DFT results

| crystal | symmetry | theory | density of states within about 0.2 eV of the Fermi level [states/eV per atom] |
|---|---|---|---|
| ScMgPd6 | P4/mmm | r²SCAN | 0.883 |